Simulation summary

Within HSE03, NbV2Ga2 [C2/m] is found to have a calculated band gap of 0.00 eV. A neutral Co vacancy (12-fold site) in Zr4Co7Ge3Si3 [R3m] (34-atom cell, from the pure elements) was studied in PET-OMat-S (machine-learned potential), where its defect formation energy equals 1.60 eV. Within DFT (r2SCAN), the Sr4CaZn(1 1 0) surface [P4/mmm] (11.1 Å film) is found to have a work function of 2.65 eV. Within hybrid DFT (HSE06), the Ba2IrPdIn4(0 1 0) surface [Amm2] (9.0 Å film) is found to have a density of states within about 0.2 eV of the Fermi level of 0.405 states/eV per atom.